First-principles data

amorphous In-Ga oxide (In:Ga = 3:1), O atom (bonded to 4 In at 2.14 to 2.24 Å), defect-free, quenched sample 1; LAK on r2SCAN geometries (remark: such values missed their lab check; a learned potential made the glass); quadrupole coupling C_Q of ¹⁷O: 2.07 MHz
Si-terminated HfSi(210) slab with SiHCl3 adsorbed (bulk axes b < c < a); optB88-vdW//rev-vdW-DF2 (remark: the same calculation in rev-vdW-DF2 missed its lab check on binding energies; some starts fell apart, so it may be short-lived); harmonic free energy of adsorption at 10 Pa (200 °C): -0.44 eV; harmonic free energy of adsorption at 10 Pa (300 °C): -0.19 eV; harmonic free energy of adsorption at 10 Pa (400 °C): 0.06 eV
monoclinic zirconia in P2_1/c, C_O defect, on the 4e site with 3 Zr + 1 O neighbours at a mean 2.21 Å; r2SCAN with HSE06 band edges (remark: an unsure finite-size correction; the host's gap may be too narrow); transition level above valence band (+6/+4): 2.25 eV; transition level below conduction band (+6/+4): 2.96 eV; transition level above valence band (+4/+3): 2.39 eV; transition level below conduction band (+4/+3): 2.82 eV
decomposition of surface-bound BBB to surface-bound B2 and boron adatom on Ir(111); RPBE//rev-vdW-DF2; activation barrier from the adsorbed reactant: 0.69 eV
iron (Fe) in Im-3m, in shear on (110) along [1-10], other stresses relaxed; PBEsol; volume change (at 1.4% shear strain): 0.0 %; volume change (at 3.5% shear strain): 0.0 %; volume change (at 7% shear strain): 0.2 %; volume change (at 10.5% shear strain): 0.4 %; volume change (at 14% shear strain): 0.8 %; volume change (at 17.5% shear strain): 1.1 %
the reaction SiH2Cl2* → SiHCl2* + H* on Si/Ti-terminated Ti5Si3(0001); rev-vdW-DF2 (remark: this method missed its lab check; the saddle has no imaginary mode on a rigid slab; the program warned about an electronic state; it probably has a faster way to split); energy of the transition state relative to the gas-phase reactant: -2.30 eV
In-Ga-Zn oxide (amorphous, 1:2:1 metal atomic ratio), In atom (neighbours O at 2.13, 2.14, 2.17, 2.22 and 2.24 Å; nearest metal Zn at 3.18 Å; 2.02 Å from the defect) at an O vacancy (charge +2; the missing O was bonded to 2 In and 1 Ga; nearest metals Ga at 2.0 Å, In at 2.0 Å, In at 2.9 Å, In at 3.4 Å and Ga at 3.5 Å); HSE06 ΔSCF on r2SCAN geometries (remark: not checked against measurements; a learned potential made the glass; includes a lasting rearrangement of the glass; without the cell's charged background, about 0.2 eV higher per unit of positive charge); core-level In 3d binding-energy shift (relative to its element's mean in the defect-free film): 0.84 eV
Si(100)-(2×1), with one OH and one H on each dimer, and every OH on the same side of the row, adsorbed product of the step O-H* + O-MoO2Cl* → (O)2MoO2* + HCl (earlier: MoO2Cl2 binds at O-H and loses Cl as HCl), coverage 0.85 per nm²; r2SCAN on r2SCAN+rVV10 geometries (remark: the product may have lower forms); shift of the vacuum level by the adsorbate (relative to the adsorbate-free surface): 0.72 eV
In-Ga-Zn oxide (amorphous, 1:3:2 metal atomic ratio), Ga atom (bonded to 4 O at 1.80 to 1.86 Å), defect-free, quenched sample 2; r2SCAN with semicore states (remark: such values missed their lab check; a learned potential made the glass); quadrupole coupling C_Q of ⁷¹Ga: -14.8 MHz
amorphous-phase InGaZnO4, O atom (bonded to 1 In, 1 Ga and 1 Zn; 2.77 Å from the defect) at interstitial H (charge -1; as H on metal; nearest metals In at 1.8 Å, Zn at 2.0 Å, Ga at 2.9 Å, Ga at 3.0 Å and Ga at 3.2 Å); r2SCAN (remark: such values missed their lab check; a learned potential made the glass; usually not the lowest form at this charge; includes a lasting rearrangement of the glass); quadrupole coupling C_Q of ¹⁷O: 4.95 MHz; field-gradient asymmetry η: 0.28
single Sb-for-Ru substitution in the uppermost atomic plane of Ru(0001); rev-vdW-DF2 (remark: this method missed its lab check on pure metals); substitution energy (Sb taken from gaseous SbH3 minus 3/2 H2, Ru returned to solid Ru): -3.24 eV; segregation energy (from the like site 4.2 Å deep, negative if this site is favored): -2.80 eV
In-Ga-Zn oxide (amorphous, 1:4:1 metal atomic ratio), O atom (bonded to 1 In and 2 Ga; 2.69 Å from the defect) at an O vacancy holding two H (charge 0; as two H on metals; the missing O was bonded to 3 Ga; nearest metals Ga at 1.8 Å, Ga at 2.0 Å, Ga at 2.4 Å, Ga at 2.8 Å and Zn at 3.2 Å); HSE06 on r2SCAN geometries (remark: such values missed their lab check; a learned potential made the glass); quadrupole coupling C_Q of ¹⁷O: 6.05 MHz